Relaxed structures from a DFT study of Co(acac)2 adsorbed on Si-terminated CoSi2(111) precovered with 5.4 Cl per nm²

They can include metastable forms and reference structures, such as a clean host or a free molecule. Learned potentials proposed many of the starting structures, and made any amorphous part.

A slab (C10Cl8Co49H14O4Si96), relaxed in rev-vdW-DF2 with the first 72 atoms held:
181
Lattice="13.1029 0 0 -6.5515 11.3475 0 0 0 30" pbc="T T F"
Si 4.368 0 6
Si 10.919 0 6
Si 1.092 1.891 6
Si 7.643 1.891 6
Si -2.184 3.783 6
Si 4.368 3.783 6
Si 1.092 5.674 6
Si 7.643 5.674 6
Si -2.184 7.565 6
Si 4.368 7.565 6
Si -5.46 9.456 6
Si 1.092 9.456 6
Co 2.184 0 6.772
Co 8.735 0 6.772
Co -1.092 1.891 6.772
Co 5.46 1.891 6.772
Co 2.184 3.783 6.772
Co 8.735 3.783 6.772
Co -1.092 5.674 6.772
Co 5.459 5.674 6.772
Co -4.368 7.565 6.772
Co 2.184 7.565 6.772
Co -1.092 9.456 6.772
Co 5.459 9.456 6.772
Si 0 0 7.544
Si 6.551 0 7.544
Si 3.276 1.891 7.544
Si 9.827 1.891 7.544
Si 0 3.783 7.544
Si 6.551 3.783 7.544
Si -3.276 5.674 7.544
Si 3.276 5.674 7.544
Si 0 7.565 7.544
Si 6.551 7.565 7.544
Si -3.276 9.456 7.544
Si 3.276 9.456 7.544
Si 2.184 0 9.088
Si 8.735 0 9.088
Si -1.092 1.891 9.088
Si 5.46 1.891 9.088
Si 2.184 3.783 9.088
Si 8.735 3.783 9.088
Si -1.092 5.674 9.088
Si 5.459 5.674 9.088
Si -4.368 7.565 9.088
Si 2.184 7.565 9.088
Si -1.092 9.456 9.088
Si 5.459 9.456 9.088
Co 0 0 9.861
Co 6.551 0 9.861
Co 3.276 1.891 9.861
Co 9.827 1.891 9.861
Co 0 3.783 9.861
Co 6.551 3.783 9.861
Co -3.276 5.674 9.861
Co 3.276 5.674 9.861
Co 0 7.565 9.861
Co 6.551 7.565 9.861
Co -3.276 9.456 9.861
Co 3.276 9.456 9.861
Si 4.368 0 10.633
Si 10.919 0 10.633
Si 1.092 1.891 10.633
Si 7.643 1.891 10.633
Si -2.184 3.783 10.633
Si 4.368 3.783 10.633
Si 1.092 5.674 10.633
Si 7.643 5.674 10.633
Si -2.184 7.565 10.633
Si 4.368 7.565 10.633
Si -5.46 9.456 10.633
Si 1.092 9.456 10.633
Si 6.544 0.017 12.169
Si 3.251 1.894 12.168
Si 9.842 1.883 12.182
Si -0.024 3.773 12.167
Si 6.554 3.789 12.167
Si 9.824 5.639 12.176
Si 3.282 5.685 12.167
Si 6.559 7.542 12.172
Si 0.01 7.563 12.162
Si -3.296 9.461 12.17
Si 3.296 9.457 12.178
Si 6.556 11.336 12.182
Co 1.089 5.673 12.929
Co -2.178 7.556 12.868
Co 1.089 9.466 12.916
Co 4.352 0.009 12.969
Co 1.056 1.891 12.967
Co 7.654 1.915 12.964
Co 4.359 3.783 12.977
Co 10.909 3.76 12.999
Co 7.662 5.649 13.002
Co 4.386 7.574 12.992
Co 7.624 9.433 12.969
Co 4.403 11.34 12.977
Si 8.746 0.005 13.625
Si 5.461 1.897 13.624
Si 2.165 3.785 13.61
Si 5.47 5.668 13.638
Si 2.185 7.572 13.643
Si -1.103 9.46 13.64
Si -1.091 5.655 13.669
Si -4.354 7.555 13.666
Si -4.39 11.345 13.661
Si 12 1.891 13.787
Si 8.742 3.77 13.804
Si 5.47 9.448 13.778
Si -2.136 7.541 15.095
Si 1.081 5.683 15.243
Si 0.972 9.459 15.214
Si 1.056 1.929 15.291
Si 7.603 1.894 15.283
Si 4.377 3.819 15.325
Si 10.917 3.783 15.315
Si 7.729 5.674 15.329
Si 4.348 7.603 15.319
Si 7.647 9.418 15.28
Si -2.189 11.336 15.321
Si 4.35 11.312 15.269
Co 2.156 0.017 15.939
Co 5.432 1.883 15.867
Co 2.186 3.81 15.852
Co 5.504 5.731 15.872
Co 2.15 7.604 15.915
Co -1.204 9.394 15.928
Co 2.123 11.307 15.886
Co -1.108 5.691 15.96
Co -4.227 7.586 15.95
Co 12.005 1.88 16.134
Co 8.735 3.717 16.161
Co 5.479 9.445 16.151
Si 9.744 1.756 16.615
Si 3.271 5.714 16.645
Si 0.028 7.54 16.579
Si 3.145 9.479 16.638
Si -6.477 11.338 16.591
Si 3.244 1.901 16.664
Si 0.042 3.841 16.731
Si 6.49 3.783 16.664
Si -3.193 5.756 16.721
Si 6.69 7.536 16.719
Si -3.355 9.553 16.748
Si -0.02 11.32 16.725
Co -1.994 7.649 17.695
O 6.512 0.21 18.424
Cl 10.993 1.663 18.399
Cl 9.249 4.502 18.362
Cl 4.388 9.476 18.415
O -3.206 9.133 18.475
Cl 6.137 3.741 18.731
Cl 3.382 5.75 18.74
O -0.588 8.865 18.699
Cl 3.29 1.923 18.776
Cl 0.255 3.963 18.831
Cl 6.816 7.253 18.817
O -2.11 6.634 19.323
H -5.598 10.138 19.267
H 8.33 1.807 19.426
C 0.709 11.303 19.493
H 0.52 6.683 19.569
C 0.327 8.83 19.57
C -3.772 9.139 19.68
H -4.282 11.211 19.766
C 0.944 10.046 19.999
C -4.741 10.23 19.956
C 7.822 1.166 20.161
C 0.751 7.542 20.211
C -2.701 6.975 20.391
H 1.823 7.555 20.449
H 6.996 1.767 20.573
C -3.462 8.163 20.601
H 1.633 9.979 20.841
H 8.517 0.896 20.965
H -5.111 10.177 20.986
H 0.198 7.414 21.158
H -1.782 5.299 21.363
H 9.547 5.367 21.497
C -2.634 5.973 21.514
H -3.944 8.258 21.573
H -2.575 6.463 22.495

A slab (C10Cl8Co49H14O4Si96, net moment 1.2 μB), relaxed in rev-vdW-DF2 with the first 72 atoms held:
181
Lattice="13.1029 0 0 -6.5515 11.3475 0 0 0 35" pbc="T T F"
Si 4.368 0 6
Si 10.919 0 6
Si 1.092 1.891 6
Si 7.643 1.891 6
Si -2.184 3.783 6
Si 4.368 3.783 6
Si 1.092 5.674 6
Si 7.643 5.674 6
Si -2.184 7.565 6
Si 4.368 7.565 6
Si -5.46 9.456 6
Si 1.092 9.456 6
Co 2.184 0 6.772
Co 8.735 0 6.772
Co -1.092 1.891 6.772
Co 5.46 1.891 6.772
Co 2.184 3.783 6.772
Co 8.735 3.783 6.772
Co -1.092 5.674 6.772
Co 5.459 5.674 6.772
Co -4.368 7.565 6.772
Co 2.184 7.565 6.772
Co -1.092 9.456 6.772
Co 5.459 9.456 6.772
Si 0 0 7.544
Si 6.551 0 7.544
Si 3.276 1.891 7.544
Si 9.827 1.891 7.544
Si 0 3.783 7.544
Si 6.551 3.783 7.544
Si -3.276 5.674 7.544
Si 3.276 5.674 7.544
Si 0 7.565 7.544
Si 6.551 7.565 7.544
Si -3.276 9.456 7.544
Si 3.276 9.456 7.544
Si 2.184 0 9.088
Si 8.735 0 9.088
Si -1.092 1.891 9.088
Si 5.46 1.891 9.088
Si 2.184 3.783 9.088
Si 8.735 3.783 9.088
Si -1.092 5.674 9.088
Si 5.459 5.674 9.088
Si -4.368 7.565 9.088
Si 2.184 7.565 9.088
Si -1.092 9.456 9.088
Si 5.459 9.456 9.088
Co 0 0 9.861
Co 6.551 0 9.861
Co 3.276 1.891 9.861
Co 9.827 1.891 9.861
Co 0 3.783 9.861
Co 6.551 3.783 9.861
Co -3.276 5.674 9.861
Co 3.276 5.674 9.861
Co 0 7.565 9.861
Co 6.551 7.565 9.861
Co -3.276 9.456 9.861
Co 3.276 9.456 9.861
Si 4.368 0 10.633
Si 10.919 0 10.633
Si 1.092 1.891 10.633
Si 7.643 1.891 10.633
Si -2.184 3.783 10.633
Si 4.368 3.783 10.633
Si 1.092 5.674 10.633
Si 7.643 5.674 10.633
Si -2.184 7.565 10.633
Si 4.368 7.565 10.633
Si -5.46 9.456 10.633
Si 1.092 9.456 10.633
Si -0.005 0.017 12.179
Si 3.278 1.885 12.182
Si 9.814 1.905 12.177
Si 0.02 3.791 12.173
Si 6.538 3.769 12.173
Si -3.258 5.677 12.174
Si 3.273 5.657 12.177
Si 0.022 7.564 12.178
Si 6.535 7.561 12.164
Si -3.254 9.457 12.18
Si 3.266 9.474 12.174
Si 0.003 11.342 12.175
Co -2.161 3.789 12.948
Co 7.647 5.673 12.893
Co 4.346 7.572 12.923
Co 7.643 9.449 12.897
Co 4.386 0.005 12.976
Co 10.909 0.029 12.957
Co 1.095 1.907 12.977
Co 7.626 1.883 12.969
Co 4.363 3.768 12.968
Co 1.109 5.669 12.995
Co -2.161 7.565 12.96
Co 1.098 9.464 12.988
Si -4.367 11.338 13.649
Si 8.731 0.017 13.746
Si -1.085 1.906 13.73
Si 8.737 3.794 13.657
Si -1.072 5.68 13.73
Si 5.456 5.674 13.656
Si -4.362 7.566 13.669
Si 2.19 7.571 13.736
Si -1.086 9.455 13.732
Si 5.456 9.469 13.652
Si 5.448 1.89 13.771
Si 2.201 3.769 13.77
Si 10.921 0.043 15.239
Si -2.174 3.812 15.225
Si 7.648 5.708 15.163
Si 4.395 7.59 15.199
Si 7.613 9.401 15.177
Si 4.355 0.009 15.285
Si 1.107 1.87 15.284
Si 7.625 1.941 15.252
Si 4.399 3.788 15.266
Si 1.149 5.68 15.278
Si -2.197 7.544 15.251
Si 1.121 9.488 15.273
Co 8.735 3.809 15.945
Co 5.488 5.705 15.946
Co 5.449 9.463 15.95
Co -4.395 11.284 15.917
Co 8.726 7.549 15.992
Co -1.113 9.419 16.049
Co 8.714 0.007 16.094
Co 5.434 1.905 16.138
Co 11.982 1.87 16.066
Co 2.218 3.735 16.12
Co -1.089 5.63 16.066
Co 2.194 7.553 16.075
Si -0.001 7.556 16.545
Si 9.794 1.976 16.595
Si 0.02 3.757 16.561
Si 3.377 5.695 16.604
Si 9.752 5.659 16.621
Si -3.363 9.423 16.611
Si 3.341 9.477 16.597
Si -0.03 11.344 16.588
Si 6.569 11.261 16.594
Si 6.614 3.908 16.665
Si 6.548 7.579 16.66
Si 3.2 1.739 16.786
Cl 9.243 0.81 18.358
Cl 5.97 2.709 18.361
Cl -0.627 2.765 18.374
Cl 2.659 4.65 18.355
Cl -0.618 6.55 18.363
Cl 2.679 8.379 18.361
Cl -0.602 10.319 18.399
Cl 2.964 1.356 18.86
H 7.99 6.373 19.469
H 7.037 8.564 19.484
H 5.715 10.545 19.562
H -3.43 6.589 20.018
H 0.277 0.476 20.128
C 8.623 6.532 20.351
C 6.213 10.965 20.446
C 7.435 8.757 20.481
H 8.541 5.675 21.033
C 8.263 7.799 21.075
C 7.095 9.954 21.12
H 5.463 11.343 21.154
O -4.321 7.921 22.25
O -5.596 10.288 22.296
Co -4.492 9.334 23.407
O -3.404 8.372 24.53
O -4.628 10.773 24.54
H 2.612 1.712 25.715
H -1.234 7.46 25.689
C -2.948 8.738 25.678
C -4.053 10.927 25.681
C 2.227 0.899 26.348
C -3.228 9.969 26.281
H 1.142 1.05 26.44
C -2.067 7.725 26.355
H -2.64 6.804 26.537
H 2.691 0.963 27.338
H -1.67 8.097 27.306
H -2.788 10.191 27.251
